Simulation summary

| crystal | case | method | remark | binding energy E_b of the gallium 2p3/2 level with respect to the vacuum level of the surface without adsorbates (calibrated to one measured line) [eV] |
|---|---|---|---|---|
| GaN(10-10) (clean surface) | surface Ga atom (bonded to 3 N, and to Cl of the adsorbate; 0.1 Å below the adsorbate-free surface's top heavy atom; one of 2 alike) beside the adsorbed product of the step MoO2Cl2 → MoO2Cl* + Cl*, coverage 1.01 per nm² | r²SCAN ΔSCF on r²SCAN+rVV10 geometries | its lab check passed, but had no case like this; its calibration, in a metal, may not carry over; the product may have lower forms | 1121.85 |